DFT results

When Rb$_{3}$As$_{2}$Cl$_{9}$ (space group P$\bar{3}$m1, No. 164) is calculated with r²SCAN+rVV10, the E(VB) − E(VB−1) is 1.31 eV.
When MgLaON (space group Pca2$_{1}$, No. 29) is calculated with r2SCAN, the electron effective mass for density of states calculations is 1.9 m_0, the effective DOS N$_{c}$ (T = 300 K) is 6.6e+19 cm⁻³, the energy separation to the next conduction band is 0.29 eV, the effective mass (holes) is 0.97 m_0, the density-of-states mass m$_{d}$* for holes is 1.8 m_0 and the effective valence band density of states (300 K) is 6.3e+19 cm⁻³.
When the Ca-Mg-Zn-In compound CaMg$_{2}$Zn$_{2}$In$_{2}$ (space group R$\bar{3}$m, No. 166) is calculated with r2SCAN, the absolute value of the nuclear quadrupole coupling constant of magnesium is 1.33 MHz, the frequency of the uppermost Mg NQR line is 0.399 MHz, the electric field gradient (EFG) V$_{zz}$ at zinc nuclei is 7.75 ×10²¹ V/m², the Zn quadrupolar asymmetry parameter η$_{Q}$ is 0.00, the absolute value of the nuclear quadrupole coupling constant of zinc is 22.9 MHz and the frequency of the uppermost Zn NQR line is 6.86 MHz.
When ScNi4P3 (space group P4/mmm) is calculated with r2SCAN, the free-carrier plasma frequency is 4.89 eV, the Fermi velocity v$_{F}$ (rms) is 4.55 ×10⁵ m/s, the product of resistivity and mean free path is 9.69 ×10⁻¹⁶ Ω m², the lowest Drude plasma frequency is 4.65 eV, the highest plasma frequency ω$_{p}$ in any direction is 5.01 eV and the best-axis ρλ is 9.14 ×10⁻¹⁶ Ω m².